Compound & Space group & Case & Theory & Vacuum work function [eV] \\
\hline
Ag₃FeF₈ & P1 & (010)-oriented surface, F termination above F and 2 Ag & r2SCAN meta-GGA & 6.9 \\